Simulation summary

Ti3WCo2 (P4/mmm) was studied in r2SCAN meta-GGA, where its absorption of a small sphere in water (400 to 700 nm) equals 10 μm²/μm³ and its absorption of a small sphere in water (700 to 1350 nm) equals 4.9 μm²/μm³. Within r2SCAN meta-GGA, VPd6Pt2 (Fmmm) is found to have an absorption of a small sphere in water (400 to 700 nm) of 9.8 μm²/μm³ and an absorption of a small sphere in water (700 to 1350 nm) of 2.1 μm²/μm³. Within r2SCAN meta-GGA, Zr2TiAgC (P4/mmm) is found to have an absorption of a small sphere in water (400 to 700 nm) of 14 μm²/μm³ and an absorption of a small sphere in water (700 to 1350 nm) of 5.5 μm²/μm³. Within r2SCAN meta-GGA, MgNi6Zn6 (Immm) is found to have an absorption of a small sphere in water (400 to 700 nm) of 20 μm²/μm³ and an absorption of a small sphere in water (700 to 1350 nm) of 3.7 μm²/μm³. TaNbRhAu (P4mm) was studied in r2SCAN meta-GGA, where its absorption of a small sphere in water (400 to 700 nm) equals 9.3 μm²/μm³ and its absorption of a small sphere in water (700 to 1350 nm) equals 4.4 μm²/μm³. Within r2SCAN meta-GGA, Ag3Te (I4/mmm) is found to have an absorption of a small sphere in water (400 to 700 nm) of 15 μm²/μm³ and an absorption of a small sphere in water (700 to 1350 nm) of 4.6 μm²/μm³. Within r2SCAN meta-GGA, La2Rh9B6 (P6/mmm) is found to have an absorption of a small sphere in water (400 to 700 nm) of 16 μm²/μm³ and an absorption of a small sphere in water (700 to 1350 nm) of 5.9 μm²/μm³. Within r2SCAN meta-GGA, Y3RuIn2 (Cmmm) is found to have an absorption of a small sphere in water (400 to 700 nm) of 13 μm²/μm³ and an absorption of a small sphere in water (700 to 1350 nm) of 5.6 μm²/μm³. YPtGa6 (P4/mmm) was studied in r2SCAN meta-GGA, where its absorption of a small sphere in water (400 to 700 nm) equals 12 μm²/μm³ and its absorption of a small sphere in water (700 to 1350 nm) equals 4.3 μm²/μm³. Within r2SCAN meta-GGA, NbVW4Mo2 (P-4m2) is found to have an absorption of a small sphere in water (400 to 700 nm) of 11 μm²/μm³ and an absorption of a small sphere in water (700 to 1350 nm) of 4.1 μm²/μm³. Within r2SCAN meta-GGA, SrCu2GaAl (P4/nmm) is found to have an absorption of a small sphere in water (400 to 700 nm) of 30 μm²/μm³ and an absorption of a small sphere in water (700 to 1350 nm) of 3.6 μm²/μm³. Within r2SCAN meta-GGA, Y8CSe3S3 (R-3m) is found to have an absorption of a small sphere in water (400 to 700 nm) of 34 μm²/μm³ and an absorption of a small sphere in water (700 to 1350 nm) of 8.1 μm²/μm³. Within r2SCAN meta-GGA, ZrNiAg (P4/nmm) is found to have an absorption of a small sphere in water (400 to 700 nm) of 10 μm²/μm³ and an absorption of a small sphere in water (700 to 1350 nm) of 4.5 μm²/μm³. quadruple perovskite TmCu3Mn4O12 (Im-3) was studied in r²SCAN+U, where its absorption of a small sphere in water (400 to 700 nm) equals 7.5 μm²/μm³ and its absorption of a small sphere in water (700 to 1350 nm) equals 3.3 μm²/μm³. Within r2SCAN meta-GGA, La2Ni4GaAl (P-3m1) is found to have an absorption of a small sphere in water (400 to 700 nm) of 19 μm²/μm³ and an absorption of a small sphere in water (700 to 1350 nm) of 6.3 μm²/μm³. Within r2SCAN meta-GGA, HfPd6Au (P4/mmm) is found to have an absorption of a small sphere in water (400 to 700 nm) of 11 μm²/μm³ and an absorption of a small sphere in water (700 to 1350 nm) of 6.1 μm²/μm³. Within r2SCAN meta-GGA, La2PdAu3Ge4 (P-4m2) is found to have an absorption of a small sphere in water (400 to 700 nm) of 17 μm²/μm³ and an absorption of a small sphere in water (700 to 1350 nm) of 6.8 μm²/μm³. Sr4In3 (R-3) was studied in r2SCAN meta-GGA, where its absorption of a small sphere in water (400 to 700 nm) equals 33 μm²/μm³ and its absorption of a small sphere in water (700 to 1350 nm) equals 6.0 μm²/μm³. Within r2SCAN meta-GGA, Ba2Cu6P5 (I4/mmm) is found to have an absorption of a small sphere in water (400 to 700 nm) of 22 μm²/μm³ and an absorption of a small sphere in water (700 to 1350 nm) of 13 μm²/μm³. Within r2SCAN meta-GGA, Ti3Ge (Pmmn) is found to have an absorption of a small sphere in water (400 to 700 nm) of 14 μm²/μm³ and an absorption of a small sphere in water (700 to 1350 nm) of 4.5 μm²/μm³. Within r2SCAN meta-GGA, Y2RuIn (P4/mmm) is found to have an absorption of a small sphere in water (400 to 700 nm) of 15 μm²/μm³ and an absorption of a small sphere in water (700 to 1350 nm) of 5.7 μm²/μm³. Mg3Pd2Al7 (R-3m) was studied in r2SCAN meta-GGA, where its absorption of a small sphere in water (400 to 700 nm) equals 9.8 μm²/μm³ and its absorption of a small sphere in water (700 to 1350 nm) equals 2.9 μm²/μm³. Within r²SCAN+U, cubic perovskite lanthanum manganese oxide is found to have an absorption of a small sphere in water (400 to 700 nm) of 13 μm²/μm³ and an absorption of a small sphere in water (700 to 1350 nm) of 22 μm²/μm³. Within r2SCAN meta-GGA, SrAgZn (C2/m) is found to have an absorption of a small sphere in water (400 to 700 nm) of 26 μm²/μm³ and an absorption of a small sphere in water (700 to 1350 nm) of 5.7 μm²/μm³. Within r2SCAN meta-GGA, Pd5Te (Cmmm) is found to have an absorption of a small sphere in water (400 to 700 nm) of 17 μm²/μm³ and an absorption of a small sphere in water (700 to 1350 nm) of 4.2 μm²/μm³. Within r2SCAN meta-GGA, CsNa3Hg (P21/m) is found to have an absorption of a small sphere in water (400 to 700 nm) of 100 μm²/μm³ and an absorption of a small sphere in water (700 to 1350 nm) of 8.0 μm²/μm³. Within r2SCAN meta-GGA, RuRh6Ga (P4/mmm) is found to have an absorption of a small sphere in water (400 to 700 nm) of 7.5 μm²/μm³ and an absorption of a small sphere in water (700 to 1350 nm) of 1.7 μm²/μm³. Hf2MoRu5B2 (P4/mbm) was studied in r2SCAN meta-GGA, where its absorption of a small sphere in water (400 to 700 nm) equals 7.3 μm²/μm³ and its absorption of a small sphere in water (700 to 1350 nm) equals 1.7 μm²/μm³. Within r2SCAN meta-GGA, Y2NiTe (Cmcm) is found to have an absorption of a small sphere in water (400 to 700 nm) of 16 μm²/μm³ and an absorption of a small sphere in water (700 to 1350 nm) of 8.4 μm²/μm³. Within r2SCAN meta-GGA, Ag6GeO4(SO4) (I41/amd) is found to have an absorption of a small sphere in water (400 to 700 nm) of 6.7 μm²/μm³ and an absorption of a small sphere in water (700 to 1350 nm) of 1.4 μm²/μm³. Within r2SCAN meta-GGA, Sr2Pd4AuGe3 (P-4m2) is found to have an absorption of a small sphere in water (400 to 700 nm) of 31 μm²/μm³ and an absorption of a small sphere in water (700 to 1350 nm) of 5.3 μm²/μm³. Zr3RuCu2 (P-3m1) was studied in r2SCAN meta-GGA, where its absorption of a small sphere in water (400 to 700 nm) equals 17 μm²/μm³ and its absorption of a small sphere in water (700 to 1350 nm) equals 4.7 μm²/μm³.